Simulation summary

At the DFT-r2SCAN level, KAuAl2Te4 (I41/acd) shows a mass density of 4.82 g cm⁻³, a ΔE vs. competing phases of 77 meV atom⁻¹ and a cohesive energy per atom of 3.17 eV atom⁻¹.